Calculated properties

Si, antimony at a substitutional site next to antimony at a substitutional site (Sb_Si–Sb_Si), overall spin moment 0 μB when the defect charge is +2, 1 μB when it is +1 by HSE06 hybrid DFT (remark: the pair isn't bound at some charges; depends on the cell's size; from an extrapolated curve; such barriers missed their lab check, and real ones can be far lower) => Eb,n (classical, CC diagram, q = +2 before capture) 1.99 eV
gallium nitride (GaN), iron interstitial defect (Fe_i), overall spin moment 5 μB when the defect charge is +3, 4 μB when it is +2 by r2SCAN meta-GGA (remark: one charge would lose its carrier to a band; from an extrapolated curve; such barriers missed their lab check, and real ones can be far lower) => Eb,n (classical, CC diagram, q = +3 before capture) 2.49 eV
α-Al2O3 in R-3c, interstitial W, net spin 0 μB at charge +4 and 1 μB at charge +3 by HISS (remark: the same atoms are lower as another defect; a lower electronic state was found; one charge is never the lowest (negative U); the spin is unsure; it has rearranged away from the named sites; such barriers missed their lab check, and real ones can be far lower) => classical activation energy for hole capture at charge +3, from the CC diagram 1.16 eV, Marcus hole-capture barrier, q = +3 1.10 eV
rutile (TiO2), iron replacing titanium (Fe_Ti), overall spin moment 3 μB when the defect charge is +1, 4 μB when it is 0 by DD-r2SCAN (remark: one charge is never the lowest (negative U); the spin is unsure; depends on the cell's size; from an extrapolated curve; such barriers missed their lab check, and real ones can be far lower) => Eb,n (classical, CC diagram, q = +1 before capture) 0.79 eV, electron capture barrier from Marcus theory (initial charge state +1) 0.82 eV
4H-SiC, chlorine replacing carbon next to a fluorine interstitial defect (Cl_C–F_i), at a hexagonal (h) C lattice site, total spin moment 0 μB in the 0 charge state and 1 μB in the -1 charge state, a metastable rather than ground state in the 0 charge state by HSE06 hybrid DFT (remark: a lower electronic state was found; such barriers missed their lab check, and real ones can be far lower) => Eb,n (classical, CC diagram, q = 0 before capture) 0.05 eV, electron capture barrier from Marcus theory (initial charge state 0) 0.04 eV
β-Ga2O3, antimony replacing gallium (Sb_Ga), Ga site in a shell of 6 O, mean radius 2.00 Å, charge states +1 and 0 with net moments of 1 μB and 0 μB respectively by HISS (remark: one charge is never the lowest (negative U); from an extrapolated curve; such barriers missed their lab check, and real ones can be far lower) => Eb,n (classical, CC diagram, q = +1 before capture) 0.00 eV
monoclinic HfO2 in P21/c, tungsten replacing hafnium next to an oxygen vacancy (W_Hf–V_O), O site in a shell of 4 Hf, mean radius 2.20 Å, charge states +1 and 0 with net moments of 1 μB and 2 μB respectively by HSE06 hybrid DFT (remark: such barriers missed their lab check, and real ones can be far lower) => Eb,n (classical, CC diagram, q = +1 before capture) 0.40 eV, electron capture barrier from Marcus theory (initial charge state +1) 0.38 eV